Crystal  Symmetry  Theory  Density of states within about 0.2 eV of the Fermi level [states/eV per atom]
rhombohedral Ru<sub>3</sub>Cu<sub>4</sub>  R3m  r2SCAN  0.876